Calculated properties

| compound | space group | system | method | remark | result |
|---|---|---|---|---|---|
| hydroxylated m-ZrO2(-111) at a bridging OH coverage of 4.5 nm⁻² | - | surface Zr atom (bonded to 6 O, and to N of the adsorbate; 1.5 Å below the adsorbate-free surface's top heavy atom) beside intact adsorbed HNMe2, θ = 0.75 nm⁻² | r2SCAN ΔSCF on r2SCAN+rVV10 geometries | its lab check passed, but had no case like this; its calibration, in a metal, may not carry over; less sure for a transition metal in a compound | Zr 3d5/2 core ionization energy (relative to the vacuum level of the surface with no adsorbate, calibrated using one experimental peak) 185.84 eV |
| bare wurtzite ZnO(10-10) | - | ordered monolayer of the phosphonic acid C11H26NO3P (R-PO(OH)2 → RPO3H* + H*, R = 11-aminoundecyl, H* on a surface anion), 2.39 molecules per nm², 2 per cell | r2SCAN+rVV10 on rev-vdW-DF2 geometries | this kind of calculation missed its lab check; such changes were mostly too negative; protons moved, so the layer isn't quite the equation's product | WF shift vs. uncoated substrate (flat-band vacuum-level step) -0.01 eV |
| MgZn7Se8 | F-43m | interstitial Fe, an ordered alloy, in the growth that favours it most, with chemical potentials relative to the elements of 0 eV for Fe | r2SCAN with HSE06 band edges | a lower state may be missing; an unsure finite-size correction; not checked against measurements | E_f(q = +3, EF = E_VBM) -0.15 eV |
| wurtzite gallium nitride | P63mc, No. 186 | point defect Au_i, charge 0, spin 1/2, about C1 symmetry, nucleus: N with 4 Ga at 1.93 to 1.98 Å, 3.08 Å from the atom with the most spin | PBEsol on HSE06 geometries | - | ¹⁴N isotropic hyperfine coupling constant 25.5 MHz; axial part b of the ¹⁴N hyperfine interaction (A∥ = a_iso + 2b) 2.15 MHz; net spin within the atom's Voronoi cell 0.053 electrons |
| C_O near the a-SiO2/a-InGaZnO4 interface | - | z = 1.7 Å into amorphous InGaZnO4, with z = 0 at interface 1 | TASK | one site in one model; the glass itself may hold the carrier; the same calculation in HSE06 missed its lab check | Et − Ev (-1/-2), a-InGaZnO4 2.46 eV |
| zinc-blende SiGe | - | point defect Hg_Si, an ordered alloy, charge 0, spin 1, about C3v symmetry, nucleus: Si with 4 Ge at 2.40 Å, 5.97 Å from the atom with the most spin, mean of 6 alike | r2SCAN on HSE06 geometries | the ground state is unsure; the isotropic part lacks core polarization | ²⁹Si a_iso -4.32 MHz; ²⁹Si anisotropic HFCC A_aniso (A∥ = A_iso + 2A_aniso) -1.26 MHz |
| bare monoclinic HfO2(-111) | - | reaction Hf(NEtMe)4 → Hf(NEtMe)3* + NEtMe* (dissociative adsorption), 1.31 nm² cell | rev-vdW-DF2//r2SCAN+rVV10 | r2SCAN+rVV10 missed its lab check on barriers; a higher saddle may lie on the way; a lower path may exist; crowded by its periodic images; the saddle covers only a later part of the step; the saddle covers only part of the step | energy barrier of the reverse step 0.51 eV |
| elementary step CH3C(CH2)N* → CH2C(CH2)N* + H* on the Al/Cu-terminated η2-CuAl(001) surface, with cell axes ordered b < c < a | - | - | harmonic transition-state theory on rev-vdW-DF2 | this method missed its lab check on barriers; the barrier may be too low, as DFT didn't follow the whole path | base-10 logarithm of the forward reaction rate constant in s⁻¹ at 200 °C 2.1; base-10 logarithm of the forward reaction rate constant in s⁻¹ at 300 °C 3.9; base-10 logarithm of the forward reaction rate constant in s⁻¹ at 400 °C 5.2; log10 of the reverse rate constant in s⁻¹ at 300 °C, per site at unit coverages 5.3 |
| Si-doped wurtzite Zn0.67Mg0.33O with Si on 4.17% of cation sites and charge-compensating vacancies on 4.17% of cation sites | - | cell relaxed to zero stress, single Zn28Mg16Si2O48 SQS, all units switched together via the layered hexagonal phase | r²SCAN | the same calculation in r2SCAN+rVV10 missed its lab check; real films switch at far lower fields | ideal coercive field from the steepest point of the switching energy profile, forward 13.9 MV/cm; theoretical intrinsic coercivity from the steepest slope of the polarization-reversal path, backward 12.4 MV/cm |
| surface reaction H2O* + O* → 2 OH* on an Ru(10-15) slab precovered with 8.9 O adatoms per nm² | - | slab area 1.35 × 10⁻¹⁴ cm² per cell | optB88-vdW//rev-vdW-DF2 | not checked against measurements; the layer rearranges into a higher form than its reference, and a lower one may exist; the search may have missed a lower arrangement of the layer | surface reaction energy ΔE, each adsorbate in its own cell -0.10 eV |
| SiO2 on polar 4H-SiC surfaces | - | Si vacancy with added 3 H (charge 0; spin moment 1 μB; 3.1 Å into the 4H-SiC from the interface at the Si face (0001) of 4H-SiC; nearest its centre are H at 1.0 Å, H at 1.0 Å and H at 1.1 Å) in a stack | PBEsol on HSE06 geometries | atoms' shifts narrowly missed their lab check; one small model of the interface | mean initial-state C 1s core-electron binding energy shift (ΔCEBE) induced by the defect on 2 atoms lying 2.0 Å from its centre -0.27 eV; initial-state C 1s binding energy shift due to the defect, for a single atom 2.1 Å from the defect centre -0.25 eV; initial-state C 1s binding energy shift due to the defect, for a single atom 2.3 Å from the defect centre 0.33 eV; initial-state Si 2p binding energy shift due to the defect, for a single atom 2.9 Å from the defect centre -0.04 eV; mean initial-state Si 2p core-electron binding energy shift (ΔCEBE) induced by the defect on 2 atoms lying 3.0 Å from its centre -0.07 eV; mean initial-state Si 2p core-electron binding energy shift (ΔCEBE) induced by the defect on 3 atoms lying 3.1 Å from its centre -0.08 eV |
| amorphous indium gallium oxide with an atomic In:Ga ratio of 2:1 | - | O atom (bonded to 3 In; 3.87 Å from the defect) at an O vacancy (charge +2; the missing O was bonded to 1 In and 2 Ga; nearest metals Ga at 2.6 Å, In at 2.7 Å, In at 2.9 Å, Ga at 2.9 Å and Ga at 3.5 Å) | r²SCAN | not checked against measurements; a learned potential made the glass; includes a lasting rearrangement of the glass; without the cell's charged background, about 0.2 eV higher per unit of positive charge; with the core hole its sign may differ | initial-state oxygen 1s core-electron binding energy minus its mean value in the film without defects 0.10 eV; O 1s binding energy shift without final-state effects, relative to the same atom in the absence of the defect -0.08 eV |
| cubic GaAl3P4 | P-43m, No. 215 | point defect Be_Al, ordered compound, μi set to the pure elements | r2SCAN with HSE06 band edges | not checked against measurements | defect formation energy at mid-gap 1.09 eV; preferred defect charge q with the electron chemical potential at mid-gap -1 e |
| Bi_6/(2×1)-O/W(110) (θ_O = 0.5 ML, O at 3-fold hollow sites) | - | energetically preferred 3D or upright adsorption geometry | r2SCAN+rVV10 | - | minimum intra-cluster Bi-Bi bond length 3.01 angstrom; d_min(W_surf) 2.80 angstrom; Bader net charge on the supported cluster (positive = electron-deficient) 0.47 e; cluster net spin magnetic moment from Hirshfeld analysis 0.0 Bohr magnetons; E_adh (vs. isolated cluster at its as-adsorbed geometry, positive if bound) 9.49 eV |
| zinc-blende gallium arsenide | F-43m, No. 216 | nearest-neighbor Va_Ga–Si_Ga pair, charge -1, spin 1/2, about C1 symmetry, nucleus: As with 4 Ga at 2.45 to 2.48 Å, 4.08 Å from the atom with the most spin | r2SCAN on HSE06 geometries | - | net spin within the atom's Voronoi cell 0.042 electrons |
| wet-etch step in which water, helped by H3PO4, breaks the Si-Si bond of SiF2-Si on an edge of a ten-atom silicon cluster terminated by H (cluster model of the (100) Si face) | - | 1 M etchant, 3 more waters treated explicitly, associative channel | ωB97M-V/SMD//B3LYP-D4 | this method missed its lab check | Gibbs free energy of the reactant complex relative to the separated reactants at 25 °C 20.8 kJ mol⁻¹; ΔG_TS1 vs. isolated reactants (Si–O bond making plus 2 H transfers, T = 25 °C) 64.2 kJ mol⁻¹; G_rel of the intermediate (adduct, 25 °C, separated reactants as reference) 36.7 kJ mol⁻¹; relative Gibbs energy of TS2 at 25 °C (Si-Si bond cleavage and 2 H transfers, separated reactants = 0) 78.7 kJ mol⁻¹; G(product complex) − G(separated reactants) at 25 °C -69.7 kJ mol⁻¹ |